1. Ag₂Fe(BO₃)₂ in #2: r2SCAN+U stiffness coefficient c45 0.3 GPa, stiffness coefficient c46 -0.6 GPa, stiffness coefficient c56 3.3 GPa
2. SrIr2 in P63/mmc: DFT-r2SCAN stiffness coefficient c11 260 GPa, stiffness coefficient c12 132 GPa, stiffness coefficient c13 103 GPa, stiffness coefficient c33 263 GPa, stiffness coefficient c44 57.5 GPa
3. Sr₃VN₃ in #63: DFT-r2SCAN stiffness coefficient c44 44.1 GPa, stiffness coefficient c55 38.2 GPa, stiffness coefficient c66 34.8 GPa
4. Cu₉O₂(PO₄)₄(OH)₂ in #2: DFT-r2SCAN stiffness coefficient c24 -7.6 GPa, stiffness coefficient c25 -7.6 GPa, stiffness coefficient c26 -14.7 GPa, stiffness coefficient c34 -22.2 GPa, stiffness coefficient c35 2.2 GPa, stiffness coefficient c36 0.5 GPa
5. MgFeCrO₄ in #91: r2SCAN+U stiffness coefficient c11 290 GPa, stiffness coefficient c12 101 GPa, stiffness coefficient c13 147 GPa, stiffness coefficient c33 249 GPa, stiffness coefficient c44 98.3 GPa, stiffness coefficient c66 50.8 GPa
6. Pd₅Bi₂Sb₂ in #12: DFT-r2SCAN stiffness coefficient c11 83.0 GPa, stiffness coefficient c12 76.2 GPa, stiffness coefficient c13 75.9 GPa, stiffness coefficient c22 105 GPa, stiffness coefficient c23 76.5 GPa, stiffness coefficient c33 122 GPa
7. BaZn(CN2)2 in Pbca: DFT-r2SCAN stiffness coefficient c11 48.8 GPa, stiffness coefficient c12 35.3 GPa, stiffness coefficient c13 39.0 GPa, stiffness coefficient c22 84.3 GPa, stiffness coefficient c23 42.3 GPa, stiffness coefficient c33 93.5 GPa
8. RhIrTe₄ in #10: r2SCAN+rVV10 stiffness coefficient c46 -10.9 GPa